DFT results

Q: What does HSE06 give for Ag3PTe4 in Pmn21?
A: The theoretical gap between filled and empty levels is 0.752 eV.